rhombohedral HfSeH2 in #166 (under biaxial strain of -3% in the (0001) plane, other dimensions fixed) was studied in HSE06+D3, where its theoretical lowest direct bandgap equals 1.540 eV, its energy difference ΔE with respect to the unstrained lattice equals 20.74 meV per atom and its mean in-plane normal stress in the tension-positive convention equals -9.236 GPa.
tetragonal AgMgSn in #107 was studied in BEEF-vdW (remark: doubtful), where its mean density of states in a window of roughly ±0.2 eV centred on E_F equals 0.370 states/eV per atom and its mean magnitude of the group velocity on the Fermi surface equals 10.92 10⁵ m/s.
Within rVV10, rhombohedral SnSe (tin(II) selenide) in #166 is found to have a lowest ω_opt(Γ) (< 0 if imaginary) of 48.84 cm-1.
Within PBEsol, monoclinic Na6Ga2As3P in #8 is found to have a lowest ω_opt(Γ) (< 0 if imaginary) of 42.97 cm-1.
rhombohedral Hf3Si3N8 in #166 was studied in HISS+SOC (remark: without LO-TO splitting), where its highest Γ-point phonon frequency equals 961 cm-1.
Within PBEsol, tetragonal Zn4SeS2Te in #82 is found to have a static dielectric constant of 10.3.
Within r2SCAN, tetragonal MgCdGe2P4 in #82 (remark: doubtful) is found to have an electron effective mass of 0.39 m_0.
Within vdW-DF-cx, tetragonal Cd4O3S in #121 (12 GPa) is found to have a cell volume per atom of 14.5 Å³/atom.
Within HSE06, hexagonal MgNi2In in #194 (remark: doubtful: it includes the strain energy of another functional's geometry) is found to have an enthalpy of formation of -0.18 eV/atom.
tetragonal RbAgC2 in #123 was studied in optB88-vdW, where its enthalpy of formation equals 0.25 eV/atom.
NaAgF2 in P63/mmc was studied in PET-MAD-S 1.6 (machine-learned potential), where its VRH shear modulus G equals 17.14 GPa, its isotropic Young's modulus in the Voigt–Reuss–Hill (VRH) scheme equals 46.90 GPa, its elastic stiffness constant C11 equals 76.99 GPa, its elastic stiffness constant C12 equals 40.44 GPa, its elastic stiffness constant C13 equals 51.32 GPa and its elastic stiffness constant C33 equals 108.9 GPa.
Within r2SCAN+SOC, orthorhombic Ba2ScO3 in #71 (under uniaxial strain of -0.75% in the [001] direction) is found to have a mean density of states in a window of roughly ±0.2 eV centred on E_F of 0.123 states/eV per atom, an energy difference ΔE with respect to the unstrained lattice of 0.435 meV per atom and a σ (uniaxial, tension positive) of -1.019 GPa.
SiSn in P63mc was studied in MACE-MPA-0 (machine-learned potential), where its cell volume per atom equals 27.3 Å³/atom.
tetragonal Ca6MgCd3In2 in #107 was studied in PBEsol (remark: without LO-TO splitting), where its highest Γ-point phonon frequency equals 208 cm-1.
orthorhombic Sn2Cd3SSe4 in #44 was studied in PBEsol, where its electron effective mass equals 0.33 m_0.
tetragonal Cs2SnCl2I2 in #139 was studied in TPSS (remark: doubtful: it includes the strain energy of another functional's geometry), where its enthalpy of formation equals -1.47 eV/atom.
Within AM05, Ga5AlN6 in P31m (remark: doubtful: it includes the strain energy of another functional's geometry) is found to have an enthalpy of formation of -0.80 eV/atom.
Within PET-OMat-S+D3(BJ) (machine-learned potential), hcp Ar in P63/mmc (at 2 GPa) (remark: without LO-TO splitting) is found to have a highest Γ-point phonon frequency of 121 cm-1.
Within PET-OMat-S (machine-learned potential), orthorhombic Al6NP5 in #25 is found to have a VRH shear modulus G of 49.81 GPa, an isotropic Young's modulus in the Voigt–Reuss–Hill (VRH) scheme of 125.7 GPa, a Poisson's ratio (Voigt–Reuss–Hill average) of 0.262, a Vickers hardness (empirical model) of 7.522 GPa, a polycrystalline longitudinal sound velocity of 7.963 km/s and a polycrystalline transverse sound velocity of 4.523 km/s.
Within HSE06+D3(BJ), monoclinic InAlSe2Te in #8 ((001) plane strained biaxially by +1.6%) is found to have a cell volume per atom of 25.1 Å³/atom.
cubic ZrNbV4 in #216 was studied in rVV10, where its cell volume per atom equals 16.1 Å³/atom.
orthorhombic Li3NbSe2Te2 in #35 was studied in GAM, where its enthalpy of formation equals -0.62 eV/atom.
trigonal Cs2Mg2Si2O7 in #162 was studied in LAK (remark: doubtful), where its directionally averaged hole effective mass (harmonic mean) equals 1.191 m_0.
Within vdW-DF2, rhombohedral SbB4P3As2 in #160 (6 GPa) is found to have a mean density of states in a window of roughly ±0.2 eV centred on E_F of 0.111 states/eV per atom.